DFT results

F<sub>2</sub> on bare C-type (bixbyite) In<sub>2</sub>O<sub>3</sub>(111), molecular adsorption, coverage 0.56 nm⁻²; r2SCAN+rVV10 (remark: at best metastable, as a reacted form is lower in r2SCAN+rVV10); nearest nonbonded approach of adsorbate F to surface O: 2.03 Å; largest-magnitude change in F-F bond length on adsorption (signed): 0.153 Å